| Crystal | Space group | System | Functional | Remark | Result |
|---|---|---|---|---|---|
| SrCu₂SiS₄ | I4̄2m | - | DFT (PBEsol) | - | ΔEf -0.9 eV per atom |
| InGaAlSb₃ | Cc | - | DFT (r2SCAN) | - | orientationally averaged effective hole mass (harmonic average) 0.105 m_0 |
| Ni₅Sn | Cmmm | - | r2SCAN+rVV10 | - | volume 12 Å³ per atom |
| La₂CuPS₅ | Ima2 | - | DFT (PBEsol) | - | orientationally averaged effective hole mass (harmonic average) 0.814 m_0; modulus of rigidity (Hill average) 32.47 GPa; VRH-averaged elastic modulus E 84.20 GPa; Poisson's ratio (Voigt–Reuss–Hill average) 0.297; polycrystalline P-wave velocity 4.753 km/s |
| Ni₂AlSi₂ | P3̄m1 | - | HISS | without LO-TO splitting | maximum zone-center phonon frequency (no LO-TO splitting) 428 cm^-1 |
| CdTlAsSe | R3m | - | DFT-LDA | - | volume 28 Å³ per atom |
| In2GaAlN4 | P3m1 | - | RPA@r2SCAN | - | ΔEf -0.5 eV per atom |
| ordered In₀.₅Al₀.₅Pb | P4/mmm | - | PET-MAD-S 1.6 (machine-learned potential) | - | ΔEf 0.2 eV per atom |
| V₂Os₃ | I4/mmm | - | DFT (PBEsol) | - | volume 14 Å³ per atom |
| HfRe | Pm3̄m | - | hybrid DFT (HSE06) | doubtful: it includes the strain energy of another functional's geometry | ΔEf -0.3 eV per atom |
| Ni₈Ga | I4/mmm | - | DFT (PBEsol) | - | density of states N(E) averaged over approximately EF ± 0.2 eV 1.399 states/eV per atom; spin polarization around the Fermi energy -56.96 %; modulus of rigidity (Hill average) 94.73 GPa; VRH-averaged elastic modulus E 248.6 GPa; elastic stiffness c11 377.5 GPa; elastic stiffness c12 102.7 GPa |
| hexagonal lanthanum oxide | - | +3% strain along [112̄0], no Poisson relaxation | optB88-vdW | - | E(ε) − E(0) 9.224 meV/atom; longitudinal stress in uniaxial tension (+) or compression (−) 5.771 GPa |
| Ti2Al3 | C2/m | - | MS-PBEl | - | density of states N(E) averaged over approximately EF ± 0.2 eV 0.784 states/eV per atom |
| TiIr₂Ga | I4/mmm | - | DFT (PBEsol) | without LO-TO splitting | maximum zone-center phonon frequency (no LO-TO splitting) 265 cm^-1 |
| IrSi₂ | Pnnm | - | GAM | - | volume 15 Å³ per atom |
| Sn4ZrS9Te | P3m1 | - | rVV10 | - | density of states N(E) averaged over approximately EF ± 0.4 eV 0.210 states/eV per atom; modulus of rigidity (Hill average) 17.58 GPa; VRH-averaged elastic modulus E 44.86 GPa; elastic stiffness c11 93.82 GPa; elastic stiffness c12 24.30 GPa; elastic stiffness c13 16.35 GPa |